Calculated properties

Sc in place of one Ti atom 0.8 Å below the Si/Ti-terminated TiSi(210) surface, axes b < c < a by BEEF-vdW on rescaled rev-vdW-DF2 geometries (remark: the same calculation in rev-vdW-DF2 missed its lab check on pure metals) => substitution energy of Sc for Ti relative to bulk Sc and bulk Ti 0.00 eV, segregation energy E_seg with respect to the same type of site at a depth of 5.1 Å (negative if this site is favoured) -0.23 eV
amorphous Ga-Zn oxide (Ga:Zn = 1:5), O atom (bonded to 1 Ga and 3 Zn; 2.74 Å from the defect) at an O vacancy holding two H (charge +2; as one H on metal and a hydroxyl; the missing O was bonded to 2 Ga and 1 Zn; nearest metals Ga at 1.7 Å, Zn at 2.0 Å, Ga at 2.9 Å, Zn at 3.0 Å and Ga at 3.3 Å) by HSE06 on r²SCAN geometries (remark: such values missed their lab check; a learned potential made the glass) => ¹⁷O quadrupolar coupling constant C_Q 2.57 MHz
(111) surface of germanium with every outermost atom terminated by a single hydrogen atom, etch step (*Ge)GeH2F + HF(g) → *GeH + GeH2F2(g) (HF breaking the last Ge-Ge back bond), 1.25 nm² surface cell by RPBE//r²SCAN+rVV10 (remark: r2SCAN+rVV10 missed its lab check on barriers) => activation barrier relative to the adsorbed reactants 1.77 eV, E_TS (relative to separated reactants) 1.63 eV, reverse barrier from the adsorbed products 1.73 eV
GeH4 on non-crystalline HfO2 with 6.7 F per nm², non-dissociative adsorption, θ = 0.84 nm⁻² by r²SCAN+rVV10 (remark: one small patch, and a learned potential made the glass; the surface is metastable, as it has a lower form) => surface deformation energy 0.02 eV, adsorbate deformation energy 0.01 eV, interaction energy between the distorted adsorbate and distorted surface -0.52 eV, adsorption energy contribution from nonlocal vdW correlation -0.25 eV, ΔZPE of adsorption 0.04 eV, highest harmonic ν̃ of the adsorbate 2196 cm^-1
interstitial H in non-crystalline In-Ga oxide of metal ratio In:Ga = 1:1, realization no. 4 of the 180-atom cell by HSE06 (relaxed in HSE06) + transition-state theory with r²SCAN prefactors (remark: a learned potential made the glass; the activation energy is too high, to judge by measurements) => log10 of the defect diffusion coefficient in cm²/s at 100 °C, with the Fermi level at the CBM and trapping at charge -1 -17.9, log10 of the defect diffusion coefficient in cm²/s at 200 °C, with the Fermi level at the CBM and trapping at charge -1 -14.4
monoclinic ZrO2, O vacancy adjacent to Nb replacing Zr, ground-state configuration in each charge state by HSE06 (remark: not checked against measurements) => minimum principal component of the elastic dipole tensor, charge state +1, Fermi level at the valence band maximum (positive for expansion) -9.3 eV, middle of the three eigenvalues of the elastic dipole P, charge state q = +1, Fermi level pinned at the VBM, P > 0 for expansion -8.0 eV, elastic dipole tensor, max. principal value (q = +1, E_F at VBM, > 0 for expansion) -3.4 eV
CNH adsorbate on D0₂₃-type ZrAl3(110), Al termination by RPBE//rev-vdW-DF2 (remark: the same calculation in rev-vdW-DF2 missed its lab check) => E_form (ref. CH4(g), NH3(g), H2(g)) 2.78 eV
bare wurtzite ZnO(10-10), surface Zn atom (bonded to 3 O, and to O of the adsorbate; level with the adsorbate-free surface's top heavy atom; one of 4 alike) beside the adsorbed product of the step Ti(OiPr)4 → Ti(OiPr)3* + OiPr*, coverage 0.75 per nm² by r²SCAN ΔSCF on r²SCAN+rVV10 geometries (remark: its lab check passed, but had no case like this; the product may have lower forms) => zinc 2p3/2 core-electron binding energy shift (ΔCEBE) from the same level in the substrate 0.18 eV, initial-state Zn 2p3/2 chemical shift referenced to the substrate signal 0.13 eV, final-state component of the Zn 2p3/2 CLS (referenced to the substrate line) 0.05 eV